First-principles data

formula; space group; case; theory; remark; result
HfZrO4; Pc; N on O's site next to N on O's site, polar orthorhombic phase, Hf and Zr in alternate (001) planes, charge +3, spin 1/2, on the O site with 2 Hf and 1 Zr at a mean 2.11 Å and the O site with 2 Hf and 2 Zr at a mean 2.19 Å, about C1 symmetry, nucleus: O with 2 Zr at 2.14 to 2.31 Å and 2 Hf at 2.19 Å, 4.39 Å from the atom with the most spin; r2SCAN on HSE06 geometries; in a test radical the isotropic part was over 25% off the all-electron value; "isotropic ¹⁷O HFCC -3.44 MHz; A_dip(¹⁷O) (A∥ = A_iso + 2A_dip) -1.34 MHz"
amorphous In-Ga-Zn oxide (In:Ga:Zn = 10:1:1); -; "O atom (neighbours Zn at 1.92 Å (which has 5 O), In at 2.08 Å (5 O), In at 2.33 Å (6 O), In at 2.34 Å (3 O); 3.54 Å from the defect) at an O vacancy with one H 2.1 Å away (charge -1; as H on metal; the missing O was bonded to 3 In and 1 Zn; the metals nearest to the vacant site are In at 1.6 Å, In at 1.8 Å, Zn at 2.4 Å, In at 2.8 Å and In at 3.5 Å)"; HSE06 ΔSCF on r2SCAN geometries; "not checked against measurements; a learned potential made the glass; it may ionize in a larger cell; metals trap two of the electrons, and in HSE06 such forms are almost never as stable as charge +1; without the cell's charged background, about 0.2 eV higher per unit of positive charge"; O 1s BE shift vs. mean O BE of the defect-free film -0.43 eV
SiCl3OCH3 adsorbed on Si-terminated ZrSi2(021) (axes c < a < b); -; -; optB88-vdW//rev-vdW-DF2; "the same calculation in rev-vdW-DF2 missed its lab check; an adsorbed state has a lower form, perhaps behind a barrier"; "binding energy to the surface (negative if bound) -0.58 eV; formation energy against CH4(g), H2O(g), SiH4(g), HCl(g) and H2(g) -2.93 eV"
initially bare α-MoO3(010), after adsorbing 7.0 HF per nm²; -; 1.29 nm² cell; r2SCAN+rVV10; "a rebuilt layer, which a real surface needn't reach; the slab may be too thin"; "mean Bader charge before the modification, lifted surface O bonded to 3 H of the added atoms -1.05 e; mean q_Bader(O) after modification, lifted surface O bonded to 3 added H atoms -1.22 e"
bare CoSi2(111), ending in a Si-Co-Si trilayer; -; ordered monolayer of the thiol C4H10S (R-SH → RS* + ½ H2, R = butyl), molecular coverage 3.28 nm⁻², 2 per periodic cell; BEEF-vdW on rev-vdW-DF2 geometries; "this kind of calculation missed its lab check; such changes were mostly too negative"; coating-induced work function change -1.47 eV
GaAs; F-43m, No. 216; under (111)[1-10] shear, all other stress components relaxed; DFT-r2SCAN; -; modulus of rigidity at low strain 39 GPa
Si(NH2)2–NH linkage (Si–N) in the cyclic silicon nitride cluster Si(NH2)2NH(SiH2NH)3 cleaved by water in aqueous solution; -; pure water, 3 explicit water molecules added, via the associative pathway; ωB97M-V/SMD//B3LYP-D4; this method missed its lab check; "relative Gibbs energy of the pre-reactive complex (25 °C, separated reactants as zero) 13.9 kJ mol⁻¹; Gibbs energy of activation Δ‡G for TS1 measured from the isolated reactants (formation of the Si-O bond, 25 °C) 85.1 kJ mol⁻¹; Gibbs free energy of the first intermediate (adduct) relative to the separated reactants at 25 °C -6.8 kJ mol⁻¹; Gibbs free energy of the second transition state (H transfer) relative to the separated reactants at 25 °C 52.3 kJ mol⁻¹; free energy of intermediate 2 (an adduct) with respect to the isolated reactants at 25 °C 45.0 kJ mol⁻¹; Gibbs energy ΔG at 25 °C of the third intermediate (an adduct) referenced to infinitely separated reactants 23.2 kJ mol⁻¹"
TiO2 (α-PbO2 prototype, 12 f.u.) with 2 Zn-for-Ti and 4 Sb-for-Ti substitutions; -; relaxed to zero stress, lowest-energy configuration sampled, SG P1; HSE06 on r2SCAN+rVV10 geometries; "not checked against measurements; the α-PbO2-type cell's phonons weren't tested"; computed energy gap 3.98 eV